First-principles data

When Mn2TaNbO8 [P2, #3] is calculated with PBEsol, the average Mn-site bond length (8 nearest neighbors) is 2.273 Å.

We ran r2SCAN on V8CrMn [C2/m, #12] and found that its average Mn-site bond length (8 nearest neighbors) is 2.519 Å.